Computed values

Crystal, Symmetry, Functional, Remark, Result
La3Cu7Si4, C2/m, r2SCAN meta-GGA, -, Bader volume averaged over La sites 20.3 Å^3; Bader volume averaged over Cu sites 15.1 Å^3; Bader volume averaged over Si sites 19.0 Å^3
KHg2RhF8, P2/m, r2SCAN meta-GGA, -, cell volume per atom 14.3 Å^3/atom
NaMn(AsO4)(CO3), P2_1, HSE06 hybrid DFT, -, computed VBM–CBM gap 3.54 eV
Sr2SnBi2, Immm, r²SCAN+rVV10, -, cell volume per atom 34.2 Å^3/atom
BiS2, P2_1, r²SCAN+rVV10, -, C44 23.9 GPa; C55 27.9 GPa; C66 10.4 GPa; C15 0.0 GPa; C25 0.0 GPa; C35 0.1 GPa
CaPd8Zn4, I4/mmm, r2SCAN meta-GGA, -, unscreened Drude ħω_p 4.68 eV; lowest principal unscreened plasma frequency 4.61 eV; quasi-static Q_LSPR (−ε_1/ε_2) at 633 nm 0.30; solar energy absorption of an opaque layer 38 %; VLT (10 nm film) 28 %; hyperbolic spectral bandwidth Δ(ħω) 0.00 eV
Li2NbO3, C2/m, r2SCAN meta-GGA, -, m_e* at 2° from [10−1] 1.5 m₀; m_e* at 2° from [101] 2.3 m₀; electron m* (∥ b) 3.7 m₀
Pd7SnSb2, I4/mmm, r2SCAN meta-GGA, -, Sb 5s orbital occupancy per atom 1.6; occupied Sb 5s band center relative to the Fermi level -10.35 eV; Sb 5p orbital occupancy per atom 3.3; occupied Sb 5p band center relative to the Fermi level -4.23 eV
SrAl2Te4, I4/m, r²SCAN+rVV10, -, heat of formation -0.92 eV per atom
Y2VO5, C2/c, r²SCAN+U, -, DOS effective mass m_d* of the conduction band 12 m₀; conduction-band effective DOS at room temperature 1e+21 cm⁻³; ΔE to next CB (same spin) 0.00 eV; ΔE from CBM to opposite-spin CBM 0.69 eV; m_h 10 m₀; DOS effective mass m*_DOS (holes) 6.2 m₀
Li2PtCl4, P4/mmm, r2SCAN meta-GGA, -, DOS effective mass m_d* of the conduction band 1.1 m₀; conduction-band effective DOS at room temperature 2.7e+19 cm⁻³; splitting between the lowest and second-lowest conduction bands 4.36 eV; m_h 0.98 m₀; DOS effective mass m*_DOS (holes) 3.3 m₀; VB effective density of states at room temperature 1.5e+20 cm⁻³
ZrMn6Sn6, P6/mmm, r2SCAN meta-GGA, -, computed E_gap with SO coupling 0.00 eV
TaMoO5, C2/c, HSE06 hybrid DFT, -, computed VBM–CBM gap 1.51 eV
LaBiO4, I41/a, r²SCAN shifted to the HSE06 gap, -, refractive index extrapolated to infinite wavelength 2.17; electronic part of the relative permittivity (ε_el) 4.71; RI at 589 nm 2.30; optical anisotropy Δn in the long-wavelength limit 0.051; 589 nm birefringence 0.046; optical absorption edge at 1 μm⁻¹ (direct transitions only) 2.78 eV
Mg2Au4AlSn, R-3m, r2SCAN meta-GGA, -, computed E_gap with SO coupling 0.00 eV
Hf2V2GeSi, P4mm, r2SCAN meta-GGA, "metallic, and in good metals electrons carry most of the heat", ratio of bulk modulus to shear modulus 1.96; speed of sound (longitudinal) 5.43 km/s; transverse sound velocity 2.99 km/s; Debye velocity 3.34 km/s; characteristic Debye temperature Θ 393 K; minimum phonon thermal conductivity 1.0 W/m·K